According to RPBE//rev-vdW-DF2, the reaction RhH(CO)4* → RhH(CO)3* + CO* on Rh(111) precovered with 6.0 NH per nm² (1.01 nm² cell) (remark: a bond is so stretched that an adsorbate may be little more than its pieces; the layer rearranges into a higher form than its reference, and a lower one may exist; an adsorbed state may be short-lived; it may split as it lands; no saddle, as the path falls straight to the products; the top lies below the separated reactants or products) has an energy of the highest point on the proposed path relative to the adsorbed reactant of -0.03 eV.